Compound  System  Theory  Remark  Common logarithm of the rate constant of the back reaction in s⁻¹ per site, at 300 °C and unit coverages
reaction SiH2I2* → SiHI2* + H* on Ni/Si-terminated NiSi(111) with 1.9 dmap (1-dimethylamino-2-propoxide) per nm² preadsorbed  1.54 nm² cell, dmap: 1-dimethylamino-2-propoxide  harmonic transition-state theory on r2SCAN+rVV10//rev-vdW-DF2  the same calculation in rev-vdW-DF2 missed its lab check on clean surfaces' barriers; the layer rearranges into a lower form than its reference; the layer has a lower arrangement that the search missed  1.0